crystal  case  theory  remark  result
Nb(110) with a terrace Br coverage of 0.8 nm⁻²  etch step *NbBr2 + *Br → NbBr3(g) (the Nb is an adatom, and takes Br from the terrace), simulation cell with a 1.23 nm² cross-section parallel to the surface  r2SCAN+rVV10  not checked against measurements; a higher saddle may lie on the way  E$_a$ 0.47 eV; reverse barrier height referenced to the adsorbed products 0.06 eV
Si$_{0.5}$Ge$_{0.5}$(100) with each Si–Ge dimer capped by OH at Si and H at Ge, alternating sides along the row  etch step (*GeH)(*Si)2Si(OH) + HF(g) + HF(g) → (*Si)2SiF(OH) + *GeH2 + HF(g) (HF breaking the Si-Ge dimer bond, with a second HF as the proton's relay), reactant geometry at Si: r(Si–O) = 1.66, r(Si–Si) = 2.35 and 2.36, r(Si–Ge) = 2.47 Å, scissile bond 2.47 Å, A$_{cell}$ = 1.22 nm²  HSE06-D3(BJ)//r2SCAN+rVV10  r2SCAN+rVV10 missed its lab check on barriers; a higher saddle may lie on the way; one random arrangement of the alloy  E(TS) − E(adsorbed reactants) 1.73 eV; ΔE$_{TS}$ vs. isolated reactants 0.41 eV; reverse activation barrier with respect to the adsorbed final state 2.13 eV
amorphous AlOF  ligand transfer F* + B(CH3)3 → CH3* + BF(CH3)2, which hands CH3 to a top Al atom (originally bonded to 4 F and 2 O), 1.39 nm² cell  ωB97M-V//r2SCAN+rVV10  r2SCAN+rVV10 missed its lab check on barriers; one site of one small amorphous model; the starting site has a lower form  forward activation barrier starting from the adsorbed reactant 1.54 eV; ΔE$_{TS}$ (relative to the separated reactants) 1.04 eV; reverse barrier height referenced to the adsorbed products 0.19 eV
ZnF$_2$(110) slab  ligand transfer F* + AlCl(CH3)2 → CH3* + AlFCl(CH3), which hands CH3 to a top Zn atom (originally bonded to 5 F; already with 1 CH3 in place of as many F), simulation cell with a 1.65 nm² cross-section parallel to the surface  ωB97M-V//r2SCAN+rVV10  r2SCAN+rVV10 missed its lab check on barriers; a higher saddle may lie on the way; a lower path may exist; the barrier may be largely the molecule's release from another site  forward activation barrier starting from the adsorbed reactant 1.44 eV; ΔE$_{TS}$ (relative to the separated reactants) -0.70 eV; reverse barrier height referenced to the adsorbed products 0.53 eV